Calculated properties

rhombohedral P<sub>2</sub>TeSe<sub>6</sub> in No. 146, n-type carriers; r2SCAN+SOC (remark: The undoped crystal's own electrons and holes change the coefficient by 10 μV/K or more up to 10¹⁸ per cm³ at 900 K, and the second set's often at heavier doping and lower temperature too. Those values hang on the gap, and on giving electrons and holes the same relaxation time. r2SCAN usually makes a gap too narrow. HSE06 gives these bands a gap of 1.58 eV); Seebeck coefficient at 300 K and a carrier concentration of 1e+18 cm⁻³: -606 μV/K; Seebeck coefficient at 300 K and a carrier concentration of 1e+19 cm⁻³: -408 μV/K; Seebeck coefficient at 300 K and a carrier concentration of 1e+20 cm⁻³: -219 μV/K; Seebeck coefficient at 300 K and a carrier concentration of 1e+21 cm⁻³: -62 μV/K
tetragonal ZnBeTe<sub>2</sub> (zinc beryllium telluride) in No. 115; r2SCAN+rVV10 and r2SCAN; dimensionless Fröhlich coupling strength for electrons: 0.327; polaron binding energy for electrons: 11 meV; electron polaron effective mass: 0.31 m₀; Fröhlich electron-phonon coupling parameter for holes: 0.373; hole polaron binding energy: 13 meV; m<sub>pol</sub> (holes): 0.40 m₀
trigonal Rb<sub>3</sub>I<sub>2</sub>Cl in No. 164; r2SCAN+rVV10; mean on-site force constant Φ<sub>ii</sub> of Rb: 28 N/m; mean on-site force constant Φ<sub>ii</sub> of I: 28 N/m; mean on-site force constant Φ<sub>ii</sub> of Cl: 25 N/m
triclinic MnGa<sub>2</sub>TeSe<sub>3</sub> in No. 1, T = 300 K; r2SCAN+rVV10; phonon frequency at which cumulative κ<sub>lat</sub> reaches 50% of the total: 34 cm⁻¹; phonon frequency at which cumulative κ<sub>lat</sub> reaches 90% of the total: 69 cm⁻¹
Ag₂MgSiTe₄ in #121, valence-band holes; r2SCAN+SOC (remark: The undoped crystal's own electrons and holes change the coefficient by 10 μV/K or more up to 10¹⁸ per cm³ at 900 K, and the second set's often at heavier doping and lower temperature too. Those values hang on the gap, and on giving electrons and holes the same relaxation time. r2SCAN usually makes a gap too narrow. HSE06 gives these bands a gap of 1.22 eV); maximum power factor divided by relaxation time at 300 K with a Seebeck coefficient magnitude of at least 100 μV/K: 5.7 ×10¹⁰ W/(m K² s); maximum power factor divided by relaxation time at 600 K with a Seebeck coefficient magnitude of at least 100 μV/K: 30 ×10¹⁰ W/(m K² s)
orthorhombic Cd<sub>4</sub>Te<sub>3</sub>S in No. 31; r2SCAN+rVV10 and r2SCAN; highest thickness-shear piezoelectric coupling K²: 1.2 %; highest transverse thin-film piezoelectric coefficient e<sub>31</sub>,f: 0.21 C/m2; largest energy harvesting figure of merit e<sub>31</sub>,f²/ε: 0.47 GPa
orthorhombic Ba<sub>2</sub>HfO<sub>4</sub> (barium hafnium oxide) in No. 55, holes; r2SCAN+SOC; Seebeck coefficient at 900 K and a carrier concentration of 1e+18 cm⁻³: 834 μV/K; Seebeck coefficient at 900 K and a carrier concentration of 1e+19 cm⁻³: 636 μV/K; Seebeck coefficient at 900 K and a carrier concentration of 1e+20 cm⁻³: 438 μV/K; Seebeck coefficient at 900 K and a carrier concentration of 1e+21 cm⁻³: 242 μV/K
orthorhombic GaAlN<sub>2</sub> (gallium aluminum nitride) in No. 26; DFT-r2SCAN; mass-specific heat capacity at 300 K: 0.525 kJ/(kg K)
tetragonal AgInSnTe<sub>4</sub> (silver indium tin telluride) in No. 82; r2SCAN and r2SCAN+rVV10 (remark: signs depend on the cell's orientation); linear electro-optic coefficient r<sub>41</sub>: -8.81 pm/V; linear electro-optic coefficient r<sub>63</sub>: -8.20 pm/V; linear electro-optic coefficient r<sub>51</sub>: 5.40 pm/V; linear electro-optic coefficient r<sub>13</sub>: 4.02 pm/V
Sr2CrO3Br in P4/nmm, at 300 K; r2SCAN+U+rVV10; lattice thermal conductivity: 4.3 W m-1 K-1; isotope-pure lattice thermal conductivity (LTC): 4.3 W m-1 K-1; lattice contribution to the thermal conductivity with 100 nm grains: 3.1 W m-1 K-1; lattice thermal diffusivity: 2.0 mm²/s; ρc_v: 2.14 MJ/(m³ K); mode-heat-capacity-weighted average anharmonic linewidth as a percentage of frequency: 2.2
Suzuki-type Li<sub>6</sub>MgBr<sub>8</sub>, n-type carriers; r2SCAN+SOC; Seebeck coefficient at 300 K and a carrier concentration of 1e+18 cm⁻³: -358 μV/K; Seebeck coefficient at 300 K and a carrier concentration of 1e+19 cm⁻³: -173 μV/K; Seebeck coefficient at 300 K and a carrier concentration of 1e+20 cm⁻³: -50 μV/K
rhombohedral Sc<sub>2</sub>TeSe in No. 160; DFT-r2SCAN; nearest-neighbour Sc–Se distance: 2.68 Å; nearest-neighbour Sc–Te distance: 2.95 Å